First-principles data

With HSE06, we obtain for the (010) PtBa6S5 surface [C2/m] (6.7 Å slab) an EA of 2.34 eV. With r²SCAN, we obtain for SnAu2Ti [P4/mmm] a density of states within about 0.4 eV of the Fermi energy of 0.651 states/eV per atom. With GGA-PBEsol, we obtain for the (10-10) surface of BaTiV2O8 [P-3m1] (14.3 Å film) a VBM depth below vacuum of 7.77 eV. Calculations on the (11-20) AuSrP surface [P63/mmc] (6.5 Å slab) with sX-LDA yield a computed band gap of 0.22 eV. With PET-OMAD-S (machine-learned potential), we obtain for a neutral N vacancy (5-fold site) in Zr5N5O2 [C2/m] (36-atom supercell, referenced to the pure elements) a formation energy of 3.68 eV. With HSE06, we obtain for GaRbBr6 [P1] a computed largest energy gap near the Fermi level of 3.464 eV and a computed energy gap between occupied and unoccupied states of 3.464 eV. With HSE06, we obtain for Al2Pt3Ni3 [Fmmm] (remark: doubtful: the cell isn't fully relaxed) an enthalpy of formation of -0.79 eV per atom. With vdW-DF-C09, we obtain for a film, in (001) orientation, of Ir3FeRu (slab thickness of about 10 Å, indexed in the ordered cell, Ir atoms nearest the surface replaced with Pd) a density of states within about 0.2 eV of the Fermi energy of 1.262 states/eV per atom, a DOS spin polarization near E_F of 8.07 % and a maximum atom-resolved spin moment of 1.974 Bohr magnetons. Calculations on NiCo3Yb2Si4 [C222] with GGA-PBEsol yield a ΔH_mix relative to YbNi2Si2 (I4/mmm) and YbCo2Si2 (I4/mmm) of 6.727 meV per atom. Calculations on Ni3Rh2 [R-3m] with GGA-PBEsol yield a density of states within about 0.2 eV of the Fermi energy of 1.634 states/eV per atom, a DOS spin polarization near E_F of -31.12 %, a G_H of 121.8 GPa, a VRH Young's modulus of 312.6 GPa, an elastic modulus C11 of 442.5 GPa and an elastic modulus C12 of 166.5 GPa. Calculations on a sheet of In2S3 [Cm] (1 layer) with r2SCAN+D3(BJ) (remark: doubtful) yield an EA of 5.25 eV. With PET-OMat-S (machine-learned potential), we obtain for ordered Ba0.5Ca0.5ZnSn [Imm2] (remark: doubtful: the cell and its end members may not have kept one structure) a ΔH_mix relative to BaZnSn (P63/mmc) and CaZnSn (P63/mmc) of 32.53 meV per atom. With PET-OMat-S (machine-learned potential), we obtain for ordered Ta0.5Nb0.5C [R3m] an enthalpy of formation of -0.58 eV per atom. With MS-PBEl, we obtain for Pd on the Rh site in RhCr [P4/mmm] (site fraction 1/16) a density of states within about 0.4 eV of the Fermi energy of 0.927 states/eV per atom. Calculations on a neutral Te vacancy in ordered ScTe0.5Se0.5 [P-6m2] (36 atoms/cell) with MS0 yield a density of states within about 0.4 eV of the Fermi energy of 0.683 states/eV per atom. With GGA-PBEsol, we obtain for Zn3Cd2MgS6 [P31m] a mean clamped-ion dielectric constant of 5.738 and a long-wavelength index of refraction (isotropic average) of 2.396. Calculations on the (11-20) LiBC surface [P63/mmc] (8.2 Å slab) with GGA-PBEsol yield a surface energy of 2.95 J m⁻². Calculations on MgBa5 [C2/m] with r²SCAN yield a V/N of 57.9 Å^3/atom. With HSE06, we obtain for SrBa5S5O [Cm] (remark: doubtful) an average electron effective mass of 0.49 mₑ. With r²SCAN, we obtain for Al2AgNi [P4/mmm] a density of states within about 0.2 eV of the Fermi energy of 0.235 states/eV per atom and an average Fermi velocity of 9.644 10⁵ m/s. With r²SCAN, we obtain for Sn4Ag2Ni3Pd3 [P2/m] an a of 5.571 Å, a lattice constant b of 4.480 Å and a lattice parameter c of 7.766 Å. Calculations on Ge substituting for Pb (site 1 of 3) in MgPb3Sn2S6 [P3m1] (1 in 9) with rev-vdW-DF2 (remark: doubtful: it includes the strain energy of another functional's geometry) yield a substitutional energy of 0.77 eV. Calculations on a neutral Mg antisite on the Si site in Pt3Mg2Si [R-3m] (24 atoms/cell) with r²SCAN yield a density of states within about 0.4 eV of the Fermi energy of 0.225 states/eV per atom. Calculations on ordered Zr0.25Ti0.75MoGe [Pm] with r²SCAN yield a V/N of 16.2 Å^3/atom. Calculations on a two-dimensional (2D) nanosheet of Sn2Pt3SeS9 [Cm] (1 monolayer) with SCAN+rVV10 (remark: doubtful: it includes the strain energy of another functional's geometry) yield an enthalpy of formation of -0.49 eV per atom. With r²SCAN, we obtain for Si on the Al site (site 4 of 5) in Al5GaP5As [P3m1] (site fraction 1/20) (remark: doubtful) a M_tot per cell of 0.110 Bohr magnetons and a maximum atom-resolved spin moment of 0.016 Bohr magnetons. With HSE06, we obtain for Ti8Zn [I4/mmm] a computed band gap of 0.00 eV. Calculations on Al3CrZn2O8 [R-3m] with rSCAN yield a maximum atom-resolved spin moment of 2.869 Bohr magnetons. With GGA-PBEsol, we obtain for BaHBrCl [Pm] a bulk modulus of 31 GPa. Calculations on Sb on the Nb site in cubic perovskite NbBaO3 [Pm-3m] (site fraction 1/7) with GGA-PBEsol yield a density of states within about 0.4 eV of the Fermi energy of 0.220 states/eV per atom. Calculations on the (10-10) SnRh3 surface [P63/mmc] (14.5 Å slab) with r2SCAN+SOC yield an electron work function of 4.67 eV. With HSE06, we obtain for Ti on the Sr site in SnSrO3 [Imma] (site fraction 1/8) a computed largest energy gap near the Fermi level of 1.873 eV and a computed energy gap between occupied and unoccupied states of 1.123 eV. When undoped SnSrO3 (orthorhombic perovskite, Pnma) is measured, the band gap is 4.27 eV (indirect).